First-principles data

am-InGaZnO4, O atom (neighbours Ga at 1.81 Å (which has 4 O), In at 2.17 Å (5 O), In at 2.21 Å (6 O); 3.6 Å from the defect) at an O vacancy holding one H (charge 0; as H on metal; the missing O was bonded to 2 In, 1 Ga and 1 Zn; nearest metals In at 1.9 Å, In at 2.1 Å, Zn at 2.2 Å, Ga at 3.3 Å and Ga at 3.4 Å) by LAK on r²SCAN geometries (remark: a learned potential made the glass; it may ionize in a larger cell; this form is never the stable one in HSE06) => atomic s spin population ρs in the PAW sphere 0.007 electrons, p-orbital spin population in the atom's PAW sphere 0.058 electrons
an isolated pair of neutral Rb and Sr atoms, lowest electronic state found, head-on collision, by centre-of-mass energy by scalar-relativistic CCSD(T) (remark: not checked against measurements) => minimum approach distance at an energy of 1 eV 3.105 Å, minimum approach distance at an energy of 3 eV 2.506 Å, minimum approach distance at an energy of 10 eV 1.966 Å, minimum approach distance at an energy of 30 eV 1.580 Å, minimum approach distance at an energy of 100 eV 1.207 Å, minimum approach distance at an energy of 300 eV 0.901 Å
the aqueous cleavage of the Zr-O bond of ZrF3-OZr(OH)3 (a cluster model of ZrO2) by water, 3 further explicit waters, in pure water, hydrolysis by ωB97M-V/SMD//B3LYP-D4 (remark: this method missed its lab check; the metal has fewer neighbors than in many solids, so may react far more easily than its film; the metal may hold too few waters; ωB97M-V's barriers on metals are below measured ones; forms with a further bridge, which can be much lower, were left out) => effective activation Gibbs energy at 25 °C (maximum rise above the lowest preceding minimum, reactants included) 44.5 kJ mol⁻¹, log10 of the Eyring rate constant per bond (s⁻¹) in pure water at 25 °C 5.0
RP-structured Sr2SnO4, stress-free, space group P42/ncm, the ideal Ruddlesden-Popper cell's axes a ≤ b, single domain at 0 K and fixed strain by DFT-PBEsol => a-axis static dielectric constant 16.5, static permittivity in the b direction 16.5, zero-frequency relative permittivity for E ∥ c 11.7
the reaction H2* → 2 H* on Rh(111) precovered with 2.5 (EtCp) per nm², 1.57 nm² cell by harmonic transition-state theory on optB88-vdW//rev-vdW-DF2 (remark: the same calculation in rev-vdW-DF2 missed its lab check on clean surfaces' barriers; an adsorbed state may be short-lived; it may split as it lands) => base-10 logarithm of the forward reaction rate constant in s⁻¹ at 200 °C 10.0, base-10 logarithm of the forward reaction rate constant in s⁻¹ at 300 °C 10.1, base-10 logarithm of the forward reaction rate constant in s⁻¹ at 400 °C 10.2
α-cristobalite SiO2(101) with 4.9 single silanols per nm², etch step (*O)Si(OH)3 + H2O(g) + H2O(g) → *OH + H2O(g) + Si(OH)4(g) (H2O breaking the last Si-O back bond, with a second H2O as the proton's relay; once the site has reacted with 2 H2O), 1.63 nm² cell by HSE06-D3(BJ)//r²SCAN+rVV10 (remark: not checked against measurements) => E_coads of both molecules before reaction (negative if bound) -1.45 eV, reaction energy from the separated reactants to the separated products 0.78 eV, E_rxn at the best site found, isolated reactants to isolated products 0.70 eV, final-state energy before desorption, relative to the separated reactants -1.08 eV, desorption energy of the two gaseous products together 1.86 eV
clean (0001) surface of ruthenium in comparison with amorphous SiO2 bearing 4.1 OH per square nanometer, initial uptake of tricarbonyl(trimethylenemethane)ruthenium after the inhibitor 2,2,6,6-tetramethyl-3,5-heptanedione (enol) (100 Pa; a full layer wherever it stays), precursor at 10 Pa by transition-state theory on r²SCAN+rVV10 (no better than guessing on published processes) (remark: this method missed its lab check on sticking probabilities; first steps on ideal surfaces, not a film's selectivity; one patch of a glass that a learned potential made; the limits are for a further step that takes 1 s or no time; the reference surface relaxed to a lower form; the slab has a lower form; this approach missed its lab check on selectivity; uptake on Ru(0001) is rough; uptake on SiO2 is rough) => lower bound on log10(r_uptake on Ru(0001) / r_uptake on SiO2) at 250 °C -0.4, lower bound on log10(r_uptake on Ru(0001) / r_uptake on SiO2) at 350 °C -0.2, upper limit of the log10 uptake-rate ratio Ru(0001)/SiO2 at 250 °C 1.8, upper limit of the log10 uptake-rate ratio Ru(0001)/SiO2 at 350 °C 1.6
Ni2Si in Pnma, Ge on Ni's site, the 4c Ni site whose nearest neighbor is Si at 2.32 Å by DFT-PBEsol (remark: not checked against measurements) => formation energy relative to the most stable Ge site in the extreme Ni-rich limit, where a native defect has zero formation energy 3.29 eV, formation energy relative to the most stable Ge site in the extreme Si-rich limit, where a native defect has zero formation energy 0.03 eV, ΔEf relative to the most stable Ge site (midpoint chemical potentials) 1.66 eV
reaction Ti(N(CH3)2)4(g) + 2 Al(CH3)2Cl(g) → TiAl(s) + Al(CH3)Cl2(g) + 1/2 HN(CH3)2(g) + 7/2 CH3NCH2(g) + 3 CH4(g) by ωB97M(2) with measured sublimation enthalpies and rev-vdW-DF2's formation energy of the solid (remark: the same calculation in ωB97M-V missed its lab check) => reaction enthalpy at 298 K 2.88 eV
cleavage of one Al–Br bond in adsorbed Al(CH3CH(CH2)CH3)Br2 to give adsorbed Al(CH3CH(CH2)CH3)Br and Br on Al-terminated Al3Ta(110) by RPBE//rev-vdW-DF2 => barrier height from the adsorbed reactant to the transition state 0.25 eV, ETS relative to the gas-phase reactant -0.73 eV
aqueous cleavage of the Si-N bond of Si(OH)2-NH in the ring Si(OH)2NH(SiH2NH) (a cluster model of silicon nitride) by HF with H3O⁺, 3 further explicit waters, etchant at 1 mol/L, its parts already together, associative path by PBE0-D3(BJ)/SMD//B3LYP-D4 (remark: this method missed its lab check; the change with temperature is unreliable; ωB97M-V's Si-N barriers are far below those from measured etch rates) => base-10 logarithm of the per-bond Eyring rate in s⁻¹ at 80 °C and a pre-associated etchant concentration of 1 mol L⁻¹ 11.0
Al4CoLa in Pmma, r2SCAN structure, axes b < c < a by PBEsol + Boltzmann transport with a constant mean free path (remark: the same calculation in r2SCAN missed its lab check; a component's sign depends on the scattering that is assumed) => ordinary Hall coefficient R0 at 295 K in a weak field parallel to a (negative for electron-like carriers) -11.0 ×10⁻¹⁰ m³/C, ordinary low-field Hall coefficient RH for B ∥ b at 295 K (negative for electrons) 0.064 ×10⁻¹⁰ m³/C, ordinary Hall coefficient R0 in the low-field limit (T = 295 K, H ∥ c, negative for electrons) -2.51 ×10⁻¹⁰ m³/C, orientationally averaged weak-field ordinary Hall coefficient at 295 K -4.47 ×10⁻¹⁰ m³/C
amorphous silicon nitride with 20 at.% incorporated H (SiN:H, simulated as Si44N62H26), reaction Si-N + H2 → Si-H + H-N of one molecule with one Si-N bond, at the bond with the lowest transition state found by r²SCAN+rVV10 (remark: barely checked against measurements; the glass is a bond-switching model; probably about 0.2 eV too low, to judge by coupled cluster on molecules; the attacked bond doesn't fully break) => ΔE‡ relative to the molecule's lowest minimum beside the bond 1.17 eV
Hf(NMe2)4 adsorbed on hydroxylated monoclinic HfO2(-111), with 2.3 terminal OH, 2.3 bridging OH and 2.3 H2O per nm², coverage 0.76 per nm², reacted: split into HfC6H19N3 (with H from the surface, on Hf and O) and C2H7N (with H from the surface, unbound), 1 Hf-N bond opened by HSE06-D3//r²SCAN+rVV10 (remark: not checked against measurements; other products may be lower) => reactive adsorption energy relative to the gas-phase molecule (negative = exothermic) -4.18 eV
reaction HMe-amd* → Me-amd* + H* on Cu(111), HMe-amd: N,N'-dimethylacetamidine, Me-amd: N,N'-dimethylacetamidinate by RPBE//rev-vdW-DF2 (remark: not checked against measurements) => reaction energy for separately adsorbed reactants and products 0.26 eV
O vacancy with added F near the amorphous HfO2/amorphous InGa3Zn2O8 interface, 2.5 Å into the amorphous InGa3Zn2O8 from interface 1 by DFT-r2SCAN (remark: one site in one model; includes a wider rearrangement of the stack; a lower structure may be missing; not checked against measurements) => E_bind of F (isolated-atom reference, positive = stable against loss of the atom), EF at the amorphous InGa3Zn2O8 VBM 3.34 eV, detachment energy of fluorine as a free atom when the Fermi level lies at midgap of amorphous InGa3Zn2O8 4.19 eV, fluorine binding energy (positive when bound, relative to the free atom) for EF at the bottom of the conduction band of amorphous InGa3Zn2O8 5.04 eV
pair of neutral Ge and Au atoms in vacuum, lowest electronic state found, head-on collision, by centre-of-mass energy by scalar-relativistic Hartree-Fock (remark: not checked against measurements) => minimum approach distance at an energy of 1000 eV 0.679 Å, minimum approach distance at an energy of 3000 eV 0.501 Å
polar tetragonal (P4mm) PbTiO3(001) slab between the (001) faces of two short-circuited copper electrodes, 17 cation planes thick, ending in PbO, fcc Cu strained to fit the film, abrupt single-domain model by LDA on r²SCAN+rVV10 geometries (remark: the same calculation in r2SCAN+rVV10 missed its lab check; the electrode is strained by up to 8.7%; a band edge is near the Fermi level in r2SCAN+rVV10, so carriers may spill into the film; includes any change in the interface's bonding) => electron barrier with polarization pointing away from the electrode minus that with it pointing toward the electrode 1.04 eV
a single Mo adatom at a close-packed step, with W in every second site of its edge, of Mo(110) by RPBE (remark: the same calculation in r2SCAN+rVV10 missed its lab check on barriers; the added element's arrangement is assumed) => upper-terrace surface diffusion activation energy, hop mechanism 0.644 eV, Ea for hopping along the step foot 0.708 eV, interlayer hopping barrier Ea, upper step edge → lower terrace 1.539 eV, Ehrlich–Schwöbel barrier via hopping (saddle-point energy at the step minus that on the terrace) 1.181 eV, step-down diffusion barrier via atomic exchange, relative to the upper-edge site 0.790 eV, excess energy of the exchange-descent transition state over the terrace-diffusion transition state 0.433 eV
AlNbRu2 in Fm-3m by RPBE + Boltzmann transport (remark: the same calculation in r2SCAN missed its lab check; it has a gap in HSE06, so may be no metal) => EMFP at 295 K (ρλ product / phonon-limited resistivity) 32.8 nm, λe (current-weighted, T = 295 K) 34.5 nm
gas-phase reaction WO2Br2 → WOBr2 + O by r²SCAN+rVV10//PBE0-D3(BJ) (remark: not checked against measurements; a ground state's spin is unsure) => enthalpy change for the reaction at 298 K 700.7 kJ mol⁻¹
(110) face of silicon with one hydrogen atom chemisorbed on each outermost atom, band of the Si-H stretch of SiH bonded to three Si (one mode per cell) at the reacting site before the step Si-H* + HfCl4 → Si-HfCl3* + HCl, 1.3 nm² cell by DFT-PBEsol (remark: not checked against measurements; rough, from few k-points) => sum of the two in-plane components of the infrared intensity per cell 64 km/mol
Cu3Au-type Ir3Ti by DFT-r2SCAN (remark: not checked against measurements) => open-sheet share of the Fermi surface area 39 %, closed hole pocket share of the Fermi surface area 46 %, relative Fermi surface area of closed electron-like pockets 13 %
am-In2O3, In atom (bonded to 6 O; 2.60 Å from the defect) at interstitial H (charge +1; as a hydroxyl; nearest metals In at 2.5 Å, In at 2.5 Å, In at 2.6 Å, In at 2.7 Å and In at 2.8 Å) by HSE06 on r²SCAN geometries (remark: such values missed their lab check, which had only other elements; a learned potential made the glass) => QCC C_Q for In-115 -189 MHz